Calculated properties

crystal, space group, case, theory, result
AgYSeTe, No. 35, "neutral yttrium vacancy defect (Vac_Y) (next to 4 Se and 2 Te), 32-atom supercell, referenced to the pure elements", PBEsol, E_f 6.19 eV
PtPd3Cu3, R-3, "neutral Pd-on-Pt antisite, 28-atom cell", r²SCAN+SOC, DOS near EF (about ±0.4 eV) 0.845 states/eV per atom